Simulation summary

reorganized amorphous Si3N4 network with fluorine and NH present, one impact of a neutral 25 eV Br atom, normal incidence, b(H) = 1.77 Å and b(N) = 1.30 Å, with H 0.7 Å above the top and N at it, T_s = 0 K, depth counted from the highest atom of the host, positive below by r2SCAN molecular dynamics (remark: one trajectory, not a mean; a learned potential made the glass) => ΔE_pot at 47.3 fs 9.66 eV, ΔE_pot at 67.6 fs 10.59 eV, ΔE_pot at 148 fs 12.90 eV, ΔE_pot at 269.7 fs 9.85 eV, ΔE_pot at 390.7 fs 7.78 eV, ΔE_pot at 470.8 fs 5.21 eV